Computed values

Sn4SSe2Te [Cmmm] by DFT (r2SCAN) -> G_VRH 30.55 GPa, modulus of elasticity (Hill average) 76.52 GPa, ν_VRH 0.253, polycrystalline longitudinal sound velocity 3.943 km/s, polycrystalline shear wave velocity 2.269 km/s, Debye temperature (elastic) 247.9 K
YMgNO [Pmc21, #26] by MACE-MPA-0 (machine-learned potential) -> G_VRH 51.94 GPa, modulus of elasticity (Hill average) 135.8 GPa, ν_VRH 0.307, polycrystalline longitudinal sound velocity 6.754 km/s, polycrystalline shear wave velocity 3.564 km/s, Debye temperature (elastic) 486.0 K
MgCaBa [Imma, #74] by PET-MAD-S 1.6 (machine-learned potential) -> G_VRH 10.98 GPa, modulus of elasticity (Hill average) 26.90 GPa, ν_VRH 0.225, polycrystalline longitudinal sound velocity 3.433 km/s, polycrystalline shear wave velocity 2.044 km/s, Debye temperature (elastic) 193.1 K
rock-salt barium monotelluride [Fm-3m, #225] by PET-OMAD-S (machine-learned potential) -> G_VRH 15.68 GPa, modulus of elasticity (Hill average) 40.08 GPa, stiffness matrix element C11 72.89 GPa, stiffness matrix element C12 8.63 GPa, stiffness matrix element C44 9.27 GPa, ν_VRH 0.278